Calculated properties

CuPt-ordered In2PAs (space group R3m) (-1% biaxial strain in the (0001) plane) was studied in DFT-PBEsol, where its (0001) out-of-plane strain equals 0.611 %. Within PBE+D3(BJ), Nb2Mo2SSe7 (space group P3m1) (-0.5% biaxial strain in the (0001) plane) is found to have a (0001) out-of-plane strain of 0.170 %. Within DFT-PBEsol, InGaSb₂ (space group P3m1) ((0001) biaxial strain, ε = -1%) is found to have a (0001) out-of-plane strain of 0.502 %. Within DFT-PBEsol, MgZnO2 (space group P3m1) (+1% biaxial strain in the (0001) plane) is found to have a (0001) out-of-plane strain of -1.211 %. gray antimony (Sb) ((0001) biaxial strain, ε = +1%) was studied in DFT-PBE, where its (0001) out-of-plane strain equals -1.111 %. Within DFT-PBEsol, Ta₄Nb₃C₇ (space group R3̄m) ((0001) biaxial strain, ε = +3%) is found to have a (0001) out-of-plane strain of -2.164 %. Within DFT-PBE, MgZnSSe (space group P3m1) ((0001) biaxial strain, ε = +1%) is found to have a (0001) out-of-plane strain of -0.681 %. Ni2In3 (space group P-3m1) (+1% biaxial strain in the (0001) plane) was studied in DFT-PBE, where its (0001) out-of-plane strain equals -0.602 %. HfMoN₂ (space group P3̄m1) ((0001) biaxial strain, ε = -1.5%) was studied in DFT-PBE, where its (0001) out-of-plane strain equals 0.748 %. Within PBE+D3(BJ), Bi2TeSe (space group P3m1) (+2% biaxial strain in the (0001) plane) is found to have a (0001) out-of-plane strain of -2.313 %. Within DFT-PBE, LiNbO₂ (lithium niobite) (space group P6₃/mmc) ((0001) biaxial strain, ε = +1%) is found to have a (0001) out-of-plane strain of -0.308 %. Within PBE+D3(BJ), 3R-tungsten(IV) sulfide (space group R3m) ((0001) biaxial strain, ε = -4.5%) is found to have a (0001) out-of-plane strain of 2.331 %. Co₄NiSi₁₀ (space group R3̄m) ((0001) biaxial strain, ε = +1%) was studied in DFT-PBEsol, where its (0001) out-of-plane strain equals -0.705 %. Within DFT-PBE, FePtNi (space group P3m1) ((0001) biaxial strain, ε = -1%) is found to have a (0001) out-of-plane strain of 0.717 %. Within PBE+D3(BJ), 1T-hafnium(IV) sulfide (space group P3̄m1) ((0001) biaxial strain, ε = -1.5%) is found to have a (0001) out-of-plane strain of 0.528 %. Ge₇Sn (space group P3m1) ((0001) biaxial strain, ε = -1.5%) was studied in DFT-PBE, where its (0001) out-of-plane strain equals 0.564 %. Ga5AlN4P2 (space group P3m1) (-1.5% biaxial strain in the (0001) plane) was studied in DFT-PBE, where its (0001) out-of-plane strain equals 0.794 %. Fe₂Co₄PbSi (space group R3̄m) ((0001) biaxial strain, ε = +0.5%) was studied in DFT-PBE, where its (0001) out-of-plane strain equals -0.630 %. Mg₂Cd₂Se₃Te (space group P3m1) ((0001) biaxial strain, ε = +3.6%) was studied in DFT-PBE, where its (0001) out-of-plane strain equals -3.013 %. Ga5AlN5P (space group P3m1) (+3% biaxial strain in the (0001) plane) was studied in DFT-PBE, where its (0001) out-of-plane strain equals -1.412 %. TaNbC2 (space group P-6m2) (+1.6% biaxial strain in the (0001) plane) was studied in DFT (LDA), where its (0001) out-of-plane strain equals -0.484 %. TiCoGe (space group P6̄2m) ((0001) biaxial strain, ε = -1.5%) was studied in DFT-PBE, where its (0001) out-of-plane strain equals 1.592 %. Within DFT-PBEsol, TiSiO₄ (titanium orthosilicate) (space group P6₃mc) ((0001) biaxial strain, ε = -0.5%) is found to have a (0001) out-of-plane strain of 0.586 %. Pt₄S₃Se₅ (space group P3m1) ((0001) biaxial strain, ε = -2.4%) was studied in r²SCAN+D3(BJ), where its (0001) out-of-plane strain equals 5.267 %. WMoB4 (space group P-3m1) (+2.4% biaxial strain in the (0001) plane) was studied in DFT-PBEsol, where its (0001) out-of-plane strain equals -1.133 %. Within PBE+D3(BJ), Hf2S3Se (space group P3m1) (-1.5% biaxial strain in the (0001) plane) is found to have a (0001) out-of-plane strain of 0.564 %. Within DFT (LDA), GeTa2C2Sn (space group P3m1) (-1% biaxial strain in the (0001) plane) is found to have a (0001) out-of-plane strain of 0.797 %. rhodplumsite (Rh₃Pb₂S₂) ((0001) biaxial strain, ε = -1%) was studied in DFT-PBEsol, where its (0001) out-of-plane strain equals 0.794 %. Within DFT-PBE, Ge₃C (space group P6₃mc) ((0001) biaxial strain, ε = +1.5%) is found to have a (0001) out-of-plane strain of -0.554 %. Pb₄GeSeTe₄ (space group R3m) ((0001) biaxial strain, ε = +0.8%) was studied in DFT-PBEsol, where its (0001) out-of-plane strain equals -0.846 %. Within DFT-PBEsol, Ga₂BAl₃N₆ (space group P31m) ((0001) biaxial strain, ε = -1%) is found to have a (0001) out-of-plane strain of 0.501 %. Ba3CdTa2O9 (space group P-3m1) (-0.75% biaxial strain in the (0001) plane) was studied in DFT-PBE, where its (0001) out-of-plane strain equals 0.603 %.